Calculated properties

Within mBJ, substitutional Al on the Ge site in Sr$_{3}$GeO$_{5}$ [#215] (1 in 4) is found to have a net spin magnetisation per cell of 1 μB and a maximum site-projected spin moment of 0.243 μB. Within DFT (PBEsol), In substituting for Ca in CaSO4 [I41/a] (1 in 8) (remark: doubtful: the moment doesn't fit the electron count, so bands are partly filled on this k-mesh) is found to have a net spin magnetisation per cell of 0.778 μB and a maximum site-projected spin moment of 0.292 μB.